COS (R3m), at 4.5 GPa; HSE06+D3; change in volume: -28.51 %
ordered In0.5Al0.5N (P-4m2), at 6 GPa; GGA-PBEsol; change in volume: -3.297 %
HfCoNiSi3 (R3m), at 4 GPa; r²SCAN; change in volume: -2.225 %
InAl3P2As2 (R3m), at 2 GPa; r²SCAN; change in volume: -2.432 %
AgCd2InS4 (I-42m), at 1.5 GPa; HSE; change in volume: -2.428 %
Zr2N2Se (P6_3/mmc), at 12 GPa; HSE; change in volume: -6.196 %
wurtzite CdSe, at 2 GPa; r²SCAN; change in volume: -3.476 %
RbYIn2F6 (R3), at 6 GPa; GGA-PBEsol; change in volume: -19.83 %
Hf5Ga2C3 (R-3m), at 8 GPa; r²SCAN; change in volume: -4.427 %
TlCu2InCl6 (R-3), at 4 GPa; HSE; change in volume: -15.62 %
Al3PAs2 (I-4m2), at 1 GPa; r²SCAN; change in volume: -1.194 %
delafossite AgAlO2 (R-3m), at 12 GPa; r²SCAN; change in volume: -5.894 %
HfTe (P-6m2), at 4 GPa; r²SCAN; change in volume: -3.492 %
Ga4PAsSb2 (R3m), at 3 GPa; r²SCAN; change in volume: -4.245 %
CaLa2Ir (R3m), at 6 GPa; r²SCAN; change in volume: -17.84 %
CaMgIn (P4/nmm), at 2 GPa; r²SCAN; change in volume: -4.708 %
Al4CN2O (I-42m), at 12 GPa; r²SCAN; change in volume: -5.532 %
ordered CdSe0.5Te0.5 (I-42d), at 1 GPa; HSE; change in volume: -2.116 %
InAlO3 (R3m), at 12 GPa; r²SCAN; change in volume: -5.045 %
SnGe3S2Se2 (R3m), at 1.5 GPa; GGA-PBEsol; change in volume: -2.833 %
TiSiC2 (P3m1), at 3 GPa; r²SCAN; change in volume: -1.578 %
La2PtAl3 (R-3m), at 0.5 GPa; r²SCAN; change in volume: -0.555 %
InGa2B2As5 (R3m), at 3 GPa; r²SCAN; change in volume: -3.428 %
Te (P3_121), at 1 GPa; r²SCAN; change in volume: -5.769 %